DFT results

[MACE-MPA-0 (machine-learned potential)] Mn6NiBi2 [P-62m], -3% biaxial strain in the (10-10) plane: volume per atom = 17 Å3/atom
[PET-OMat-S (machine-learned potential)] CGe4Si3 [R3m], biaxial ε∥ = -3%, (11-20) plane: volume per atom = 19 Å3/atom
[PBEsol] CoNi2Si4V2 [P3m1]: volume per atom = 13 Å3/atom
[SevenNet-l3i5 (machine-learned potential)] Au2Pd7 [P-31m]: volume per atom = 16 Å3/atom
[PBEsol] Co5MoPt6 [Immm]: volume per atom = 13 Å3/atom
[PET-OMat-S (machine-learned potential)] W5Co [Cmmm], -0.75% uniaxial strain along [100]: volume per atom = 15 Å3/atom
[LDA] FeMgSc2 [P4/mmm], biaxial ε∥ = -2%, (001) plane: volume per atom = 18 Å3/atom
[r2SCAN] Ba5Ga5Sn [P-6m2], biaxial ε∥ = +2.4%, (0001) plane: volume per atom = 32 Å3/atom
[PBEsol] AuNiPd4Sn2 [Amm2]: volume per atom = 16 Å3/atom
[LDA] Cu8Ru [I4/mmm]: volume per atom = 11 Å3/atom
[rVV10] C6H10Cl4N4Ni [P-1]: volume per atom = 12 Å3/atom
[rVV10] BiSe2 (bismuth diselenide) [P-1]: volume per atom = 31 Å3/atom
[PET-MAD-S 1.6 (machine-learned potential)] Al2Au2Ba [P4/nmm], under an applied pressure of 1 GPa: volume per atom = 22 Å3/atom
[PBEsol] Ag5Al4 [Immm], biaxial ε∥ = -1.2%, (010) plane: volume per atom = 16 Å3/atom
[PBEsol] B3V [R-3m]: volume per atom = 8 Å3/atom
[PBEsol] AlKSSe [P1]: volume per atom = 28 Å3/atom